DFT results

Crystal & Space group & System & Functional & Result \\
\hline
AlSc$_2$N$_3$ & Immm, no. 71 & (001) facet, thickness t = 9.2 Å & GGA-PBE & VBM depth below vacuum 3.3 eV \\
NbHf$_5$N$_6$ & C2/m, no. 12 & (100) facet, thickness t = 14.2 Å & GGA-PBEsol & average nearest-neighbor distance 2.181 Å; film thickness t from the outermost nuclear positions 12.52 Å; smallest interatomic separation 2.111 Å \\